Simulation summary

crystal, symmetry, theory, formation enthalpy [eV atom⁻¹]
V₂AtCl₅, Pm, r2SCAN+U+rVV10, -1.25
Rh₂GeBi, Pmc2₁, r2SCAN meta-GGA, -0.33
MgPd₃Au₁₂, P4/mmm, r2SCAN meta-GGA, -0.17
Mg₃GaBi₂, C2/m, r2SCAN+rVV10, -0.15
Mn₂PtAu₆, C2/m, r2SCAN meta-GGA, -0.24
Sc₈Ru₂Al, Imm2, r2SCAN meta-GGA, -0.34
NiIr₂, Immm, r2SCAN meta-GGA, -0.01
Mg₅PdAu₂Sn₂, P4/mbm, r2SCAN meta-GGA, -0.38
Fe2HfAl, Fm-3m, r2SCAN meta-GGA, -0.17
FePd₅Zn₂, Pbam, r2SCAN meta-GGA, -0.37
HfCu₂Ga₂, P4/nmm, r2SCAN meta-GGA, -0.26
SrCaCu₄Al₂, P6̄m2, r2SCAN meta-GGA, -0.27
Tl₂Sr₃O₆, Pbam, r2SCAN meta-GGA, -2.03
LiMgCrF₆, P3̄1c, r2SCAN+U, -3.36
SrCa₃Se₄, P4/mmm, r2SCAN+rVV10, -2.33
Pd₂Au₅Zn₅, C2/m, r2SCAN meta-GGA, -0.25
Cu₂Ge₂AsP₃, C2, r2SCAN meta-GGA, -0.07
La₄Ag₂N, C2/m, r2SCAN meta-GGA, -0.60
Ra₂GdCu₂CoO₇, Pmmm, r2SCAN+U, -2.08
Sr₇CaMnFe₇O₂₄, R3m, r2SCAN+U, -2.26
Ca₃Cu₄Si₂, C2/m, r2SCAN meta-GGA, -0.30
NpCoC₂, Amm2, r2SCAN meta-GGA, -0.23
Ba2PdAuAl4, Amm2, r2SCAN meta-GGA, -0.61
Y2Ru3Si5, P4/mnc, r2SCAN meta-GGA, -0.90
K2ZnSiTe4, I-42m, r2SCAN+rVV10, -0.74
V3Cr13, Amm2, r2SCAN meta-GGA, 0.03
Mn₃Ni₄Zn, R3̄m, r2SCAN meta-GGA, -0.28
SnIrSe₃, P2₁/m, r2SCAN+rVV10, -0.37
Sc₅Co₂Te, I4/mcm, r2SCAN meta-GGA, -0.45
BiGaCrO₆, P4₂nm, r2SCAN meta-GGA, -1.61
CaTi₂Pd₉, P4/mmm, r2SCAN meta-GGA, -0.63
Ni₅Ir, P4/mmm, r2SCAN meta-GGA, 0.05